Computed values

According to r2SCAN+rVV10 on rescaled r2SCAN geometries, Br trapped at a vacancy of Al in TiAl (P4/mmm) (remark: not checked against measurements; run without spin, though r2SCAN would give the crystal moments) has a log10 of the vacancies per host atom needed to trap half of the Br (100 °C) of -66.4, a log10 of the vacancies per host atom needed to trap half of the Br (400 °C) of -37.5 and a log10 of the vacancies per host atom needed to trap half of the Br (800 °C) of -24.1.